Computed values

At the HSEsol level, InScO3 [R-3, rhombohedral] shows a calculated band gap of 4.8 eV.

According to GFN1-xTB (tight binding), ordered Ge0.75Si0.25 [R-3m, rhombohedral] (shear strain of +3% between the [11-20] and [1-100] directions) has a calculated band gap of 0.0 eV.